| Formula | Space group | Case | Theory | Remark | Result |
|---|---|---|---|---|---|
| Bi3NbO7 | C222_1 | neutral O vacancy (site 3 of 5), periodic cell with 44 atoms | r²SCAN+D3(BJ) | - | computed maximum gap around the Fermi energy 0.983 eV; computed HOMO-LUMO gap 0.841 eV |
| CuPtF6 | P-1 | Ga at the Cu position (site 1 of 2), 1 in every 6 substituted | B3LYP | - | total spin magnetic moment of the cell 4 Bohr magnetons; largest local magnetic moment (spin contribution) 0.796 Bohr magnetons |
| Sr2Bi2O4BrCl | Pm | - | HSE03 | - | computed E_gap 4.45 eV |
| Ta2W3S8Se2 | Cm | free-standing 2D crystal, 1 ML | r²SCAN+D3(BJ) | - | CBM depth below vacuum 5.55 eV |
| EuNiSi2 | Cmcm | (0 0 1) facet, thickness t = 4.0 Å | vdW-DF2 | not the ground state | electronic density of states near the Fermi level (within about 0.2 eV) 1.448 states/eV per atom; spin polarization near the Fermi level 47.65 %; largest local magnetic moment (spin contribution) 6.537 Bohr magnetons |
| FeRu2B3 | R32 | - | PET-OMat-S (machine-learned potential) | - | volume per atom 9.5 Å^3/atom |
| TaAlCo3Cu | R3m | - | EAM (force field) | - | bulk modulus 154 GPa |
| MoCu | P4/mmm | - | r2SCAN meta-GGA | - | cell length a 2.560 Å; c lattice constant 4.136 Å |
| BaRh3Ge2 | P6/mmm | Y at the Ba position, 1 in every 6 substituted | TPSS | - | electronic density of states near the Fermi level (within about 0.4 eV) 0.355 states/eV per atom |
| Cu6ZnO8 | Fm-3m | - | SCAN | - | electronic density of states near the Fermi level (within about 0.4 eV) 0.456 states/eV per atom |
| TiNb4 | C2/m | (1 0 0) facet, thickness t = 20.2 Å | optB88-vdW | - | surface energy σ 2.45 J/m^2 |
| Ca4S3 | R-3m | (10-11) facet, thickness t = 10.2 Å | r²SCAN+D3(BJ)-ATM | - | work function φ 3.77 eV |
| LaRh2SbAs | P4/nmm | (1 0 0) facet, thickness t = 8.8 Å | MS1 | doubtful: it includes the strain energy of another functional's geometry | surface energy σ 1.13 J/m^2 |
| Sc2AlSi2 | Immm | - | optB88-vdW | - | electronic density of states near the Fermi level (within about 0.4 eV) 0.473 states/eV per atom |
| Hf2Ta2Se7Te | Pm | Bi at the Se position (site 5 of 7), 1 in every 14 substituted | BEEF-vdW | - | substitution energy 2.18 eV |
| Sr5Mg4Zn | P4/mmm | (1 0 1) facet, thickness t = 4.0 Å | HSE06 hybrid DFT | - | computed E_gap 0.00 eV |